Computed values

With DFT-PBE, we obtain for intermetallic LiRh₃ (Imm2, orthorhombic) a crystallographic density Dx of 9.67 g/cm^3, an E_compound − E_competing phases of -43 meV/atom, a cohesion energy of 4.83 eV atom⁻¹ and a total DOS at the Fermi energy of 0.90 per eV per atom.
Calculations on Cs₂CoFeS₄ (cesium cobalt iron sulfide) (Imm2, orthorhombic) with r2SCAN+rVV10 yield a volume per atom of 28 Å^3/atom.